Co$_{2}$TaAl in P4/mmm (fixed Ti$_{2}$TaAl cell) was studied in mBEEF, where its theoretical energy gap equals 0.00 eV. Within r²SCAN+D3(BJ)-ATM, SnPt2S3Se3 in P3m1 (-2.4% biaxial strain in the (0001) plane) is found to have a theoretical energy gap of 0.80 eV. SrMgSi in Pnma (-1% uniaxial strain along [100]) was studied in revM11 (remark: doubtful), where its theoretical energy gap equals 4.16 eV. Within r²SCAN, La2Zr2O7 in P21 is found to have a theoretical energy gap of 4.54 eV. Within LDA, Mg5HgSSe5 in R3 is found to have a theoretical energy gap of 1.67 eV. Within PBEsol+SOC, CuCo$_{5}$ in Cmmm is found to have a theoretical energy gap of 0.00 eV. Within PBEsol, Co$_{3}$N in P6$_{3}$22 (under biaxial strain of -0.5% in the (11-20) plane) is found to have a theoretical energy gap of 0.00 eV. CAuClSe in Cmcm was studied in LDA, where its theoretical energy gap equals 1.85 eV.